DFT results

Compound  Space group  System  Functional  Remark  Result
GaAs  F-43m  Ga vacancy at the As core of the 30° Shockley partial, Burgers vector 1/6⟨112⟩, line along ⟨110⟩, glide plane (111), core structure: glide set, with its core atoms paired along the line, one defect per 16.0 Å of line  DFT (r2SCAN)  this method missed its lab check in Si; includes the potential of a charged line, which depends on the cell  segregation energy to the dislocation for charge state -2, sign chosen so that positive means attraction 1.16 eV; segregation energy to the dislocation for charge state +1, sign chosen so that positive means attraction 1.24 eV; segregation energy to the dislocation for charge state -1, sign chosen so that positive means attraction 1.18 eV; segregation energy to the dislocation for charge state -3, sign chosen so that positive means attraction 1.07 eV
Si  #227  aluminum interstitial at the 30° Shockley partial, Burgers vector 1/6⟨112⟩, line along ⟨110⟩, glide plane (111), core structure: glide set, with its core atoms paired along the line, one defect per 15.4 Å of line  HSE06 on r2SCAN geometries  the same calculation in r2SCAN missed its lab check  Eb to the dislocation (Eb > 0 attractive), EF − E_VBM = 0.16 eV 1.26 eV; Eb to the dislocation (Eb > 0 attractive), EF − E_VBM = 1.11 eV 1.51 eV
SiC  #186  Ni_i at the 90° C-core Shockley partial in the basal plane, 4H polytype, Burgers vector 1/3⟨1-100⟩, line along ⟨11-20⟩, glide plane (0001), core structure: glide set, with the double-period reconstruction, one defect per 12.3 Å of line  HSE06 on r2SCAN geometries  the same calculation in r2SCAN missed its lab check in Si  Eb to the dislocation (Eb > 0 attractive), EF − E_VBM = 0.49 eV 2.65 eV; Eb to the dislocation (Eb > 0 attractive), EF − E_VBM = 2.91 eV 3.15 eV
Mo  #229  chromium replacing molybdenum at the pure screw (1/2)⟨111⟩ dislocation, b = 1/2⟨111⟩, ξ ∥ ⟨111⟩, defect repeated periodically every 8.1 Å along the line  DFT-PBEsol  the same calculation in r2SCAN missed its lab check in other metals  segregation energy to the dislocation, sign chosen so that positive means attraction 0.10 eV